HSE gives B2 CoAl ((111) biaxial strain, ε = +3%) a lowest optical-branch frequency at the BZ center (negative for an imaginary mode) of 291.3 cm⁻¹. GAM gives Ca3AsBrCl2 (space group P4/mmm) (with the lattice vectors of Ca3SbBrCl2) a lowest optical-branch frequency at the BZ center (negative for an imaginary mode) of -93.23 cm⁻¹, an average high-frequency dielectric constant of 4.421, a polarization-averaged long-wavelength refractive index of 2.103 and a birefringence Δn (ne − no) of -0.058.